Calculated properties

Sc-Zr-Sn compound ScZrSn (space group No. 107); PBEsol; density ρ 6.511 g/cm3; mean NN distance 3.043 angstrom; cell length a 3.720 angstrom; c 9.393 angstrom; mean distance between the tin site and the 12 closest atoms 3.177 angstrom
N (space group P42/mnm); HSE06+D3; density ρ 1.107 g/cm3; mean NN distance 1.102 angstrom; shortest distance between nitrogen and a neighbouring atom 1.102 angstrom; vs measured: N2 (solid): density = 1.0265 g/cm³ (solid nitrogen)
Zn3SSeTe (space group Cm); r²SCAN; density ρ 5.140 g/cm3; mean NN distance 2.411 angstrom; cell length a 13.42 angstrom; cell parameter along the b axis 4.054 angstrom; c 5.701 angstrom; angle between the a and c axes of the conventional cell 115.1 deg
AgInO$_8$Te$_2$ (space group No. 12); HSE06; density ρ 4.812 g/cm3; mean NN distance 1.867 angstrom; cell length a 9.083 angstrom; cell parameter along the b axis 5.903 angstrom; c 7.824 angstrom; angle between the a and c axes of the conventional cell 94.53 deg
YAu2Al3 (space group P6/mmm); r²SCAN; density ρ 8.409 g/cm3; mean NN distance 2.742 angstrom; cell length a 5.492 angstrom; c 4.263 angstrom; mean distance between the gold site and the 6 closest atoms 2.656 angstrom
KLi$_2$O$_3$PS (space group No. 8); r²SCAN; density ρ 2.398 g/cm3; mean NN distance 1.843 angstrom; cell length a 7.273 angstrom; cell parameter along the b axis 7.268 angstrom; c 5.411 angstrom; angle between the a and c axes of the conventional cell 127.4 deg
CHf$_2$N$_2$Ti$_2$ (space group No. 44); r²SCAN; density ρ 9.438 g/cm3; mean NN distance 2.136 angstrom; cell length a 4.303 angstrom; cell parameter along the b axis 4.524 angstrom; c 8.906 angstrom; average distance from the Ti site to its first coordination shell 2.180 angstrom
rhombohedral NaCO3 (space group R-3c, #167); r²SCAN; density ρ 2.228 g/cm3; mean NN distance 1.493 angstrom; cell length a 4.986 angstrom; mean distance between the sodium site and the 6 closest atoms 2.372 angstrom
TaNbC (tantalum niobium carbide) (space group No. 8); r²SCAN; density ρ 11.37 g/cm3; mean NN distance 2.180 angstrom; cell length a 5.417 angstrom; cell parameter along the b axis 9.384 angstrom; c 4.928 angstrom; angle between the a and c axes of the conventional cell 90.00 deg
ordered Sr$_2$Sb$_{0.5}$As$_{0.5}$ (space group No. 63); r²SCAN; density ρ 4.274 g/cm3; mean NN distance 3.273 angstrom; cell length a 6.992 angstrom; cell parameter along the b axis 17.34 angstrom; c 7.014 angstrom; average distance between Sb and its 9 nearest neighbours 3.479 angstrom
YInO3 (space group R3c); HSE06; density ρ 6.178 g/cm3; mean NN distance 2.150 angstrom; cell length a 5.630 angstrom; c 14.79 angstrom; average distance between In and its 6 nearest neighbours 2.197 angstrom; average distance between Y and its 6 nearest neighbours 2.283 angstrom
Pd-Mg-In compound Pd$_3$MgIn$_2$ (space group No. 164); PBEsol; density ρ 9.542 g/cm3; mean NN distance 2.763 angstrom; cell length a 4.553 angstrom; c 5.557 angstrom; average distance between In and its 8 nearest neighbours 2.782 angstrom; average distance between Mg and its 8 nearest neighbours 2.793 angstrom
Ir2PdGa (space group P4/mmm); PBEsol; density ρ 16.49 g/cm3; mean NN distance 2.638 angstrom; cell length a 4.377 angstrom; c 2.946 angstrom; mean distance between the palladium site and the 8 closest atoms 2.638 angstrom
ordered Al$_{0.75}$In$_{0.25}$P$_{0.5}$As$_{0.5}$ (space group No. 25); r²SCAN; density ρ 3.699 g/cm3; mean NN distance 2.432 angstrom; cell length a 4.005 angstrom; cell parameter along the b axis 4.018 angstrom; c 11.37 angstrom; mean distance between the indium site and the 4 closest atoms 2.567 angstrom
Ag-Cu-Ga compound AgCu$_2$Ga (space group No. 187); r²SCAN; density ρ 9.028 g/cm3; mean NN distance 2.603 angstrom; cell length a 2.767 angstrom; c 8.452 angstrom; mean distance between the gallium site and the 12 closest atoms 2.662 angstrom
CFO$_3$Rb$_2$Tl (space group No. 11); HSE06; density ρ 4.750 g/cm3; mean NN distance 1.985 angstrom; cell length a 7.520 angstrom; cell parameter along the b axis 6.229 angstrom; c 7.595 angstrom; angle between the a and c axes of the conventional cell 116.8 deg